Computed values

Within rSCAN, rock-salt barium telluride in No. 225 (ε_[110] = +1.5%, uniaxial) (remark: doubtful) is found to have an electron effective mass m* of 0.37 mₑ.
cubic perovskite CsHgF3 in Pm-3m was studied in mBJ, where its electron effective mass m* equals 0.47 mₑ.
Within GGA-PBE, KTaO3 in Pm-3m (at 5 GPa) is found to have an electron effective mass m* of 0.40 mₑ. Experimentally, KTaO3 (perovskite, Pm-3m) at ambient pressure has an electron mass of 0.8 m_e (density-of-states, Seebeck coefficient).
B2NP in P-4m2 was studied in r²SCAN, where its electron effective mass m* equals 0.31 mₑ.
Within r²SCAN, Na3As-type lithium phosphide (+1% (11-20) biaxial strain) is found to have an electron effective mass m* of 0.31 mₑ.
cubic perovskite CsCdF3 in Pm-3m was studied in r²SCAN, where its electron effective mass m* equals 0.42 mₑ.
cubic boron phosphide (+0.75% (110) biaxial strain) was studied in GGA-PBE (remark: doubtful), where its electron effective mass m* equals 0.32 mₑ. In the lab, unstrained BP (zincblende, F-43m) shows an electron mass of 0.67 m_e (300 K).
Within WC, P2Sr2Zn in No. 139 is found to have an electron effective mass m* of 0.45 mₑ.
Within GGA-PBEsol, BaBe2N2 in I4/mcm is found to have an electron effective mass m* of 0.45 mₑ.
Within GLLB-SC, ordered Mg0.5Zn0.5Te in No. 186 is found to have an electron effective mass m* of 0.14 mₑ.
Within r²SCAN, B3 zinc(II) oxide (under biaxial strain of +2% in the (001) plane, other dimensions fixed) is found to have an electron effective mass m* of 0.17 mₑ. In experiments on unstrained ZnO (phase not stated), the electron mass is 0.24 m_e (single crystal, bare mass, above LO phonon frequency, Faraday effect).
NaCl-type cesium fluoride (-2% (001) biaxial strain) was studied in GLLB-SC (remark: doubtful), where its electron effective mass m* equals 0.44 mₑ.
Within WC, β-cristobalite SiO2 in I-42d (+2% uniaxial strain along [001]) is found to have an electron effective mass m* of 0.56 mₑ. In the lab, SiO2 (amorphous) shows an electron mass of 0.5 m_e (film, tunnelling effective mass, thermally grown thin oxide, Fowler-Nordheim tunnelling).
Within PBE+SOC, zinc-blende cadmium telluride in No. 216 (under biaxial strain of +1% in the (001) plane, other dimensions fixed) is found to have an electron effective mass m* of 0.04 mₑ. Measurements on unstrained CdTe (zincblende, F-43m) find an electron mass of 0.1 m_e (300 K).
In2AlPAs2 in I-4m2 (on the lattice of In2GaPAs2) was studied in GGA-PBEsol, where its electron effective mass m* equals 0.05 mₑ.
Within GGA-PBE, strontiofluorite (strontium fluoride) is found to have an electron effective mass m* of 0.52 mₑ.
Within GGA-PBE, sphalerite zinc telluride (ε_[111] = +1%, uniaxial) is found to have an electron effective mass m* of 0.09 mₑ. Measurements on unstrained ZnTe (cubic (Td), F-43m) find an electron mass of 0.12 m_e (single crystal).
Within PBE+rVV10L, cassiterite (stannic oxide) (-1.6% (001) biaxial strain) is found to have an electron effective mass m* of 0.18 mₑ. As measured, unstrained SnO2 (P42/mnm) has an electron mass of 0.3 m_e (density-of-states).
cesium auride in No. 221 (+2.4% (110) biaxial strain) was studied in RPBE+D3 (remark: doubtful), where its electron effective mass m* equals 0.33 mₑ.
Within r2SCAN+rVV10, w-boron nitride in No. 186 is found to have an electron effective mass m* of 0.40 mₑ.
Within GGA-PBEsol, Al3AsP2 in No. 44 (remark: doubtful) is found to have an electron effective mass m* of 0.31 mₑ.
Within GGA-PBE, calcium cyanamide in No. 166 (at 6 gigapascals) (remark: doubtful) is found to have an electron effective mass m* of 0.79 mₑ.
Within GGA-PBE, B3InN4 in No. 215 (+1.5% (001) biaxial strain) is found to have an electron effective mass m* of 0.96 mₑ.
NaCl-type magnesium selenide was studied in RPBE+D3+SOC, where its electron effective mass m* equals 0.29 mₑ.
BInPSb in No. 160 (+1.5% (0001) biaxial strain) was studied in GGA-PBE, where its electron effective mass m* equals 0.20 mₑ.
Within GGA-PBE, C2HfSi in No. 160 (remark: doubtful) is found to have an electron effective mass m* of 0.66 mₑ.
Within GGA-PBEsol, indium(I) chloride in No. 63 is found to have an electron effective mass m* of 0.22 mₑ.
Within GLLB-SC, KNa2CuO2 in I4mm (at 8 GPa) is found to have an electron effective mass m* of 0.98 mₑ.
Within GGA-PBEsol, CaMg2Sb2 in No. 164 (at 3 gigapascals) is found to have an electron effective mass m* of 0.29 mₑ.
Within PBE+D3(BJ), zinc-blende AlAs in F-43m (+0.5% uniaxial strain along [001]) (remark: doubtful) is found to have an electron effective mass m* of 0.31 mₑ. Experimentally, unstrained AlAs (F-43m) has an electron mass of 0.35 m_e (density-of-states, approximate).
potassium sulphide in No. 225 was studied in GGA-PBE, where its electron effective mass m* equals 0.36 mₑ.
Within LDA, ClO3Rb in No. 160 is found to have an electron effective mass m* of 1.22 mₑ.